1. intermediate of the gas-phase ligand exchange Cu(P(CH3)3)Cp + Al(CH3)3 → Cu(P(CH3)3)(CH3) + Al(CH3)2Cp, singlet, with both the old and the new bonds: ωB97X-D3(BJ) interatomic distance R(Cu-C) for the bond cleaved during the reaction 2.23 angstrom, MBO(Cu–C) for the bond broken during the reaction 0.75, interatomic distance R(Al-C) for the bond cleaved during the reaction 2.06 angstrom, MBO(Al–C) for the bond broken during the reaction 0.70, Cu–C distance (bond formed in the reaction) 2.18 angstrom, Mayer bond order of the new Cu–C bond made by the reaction 0.45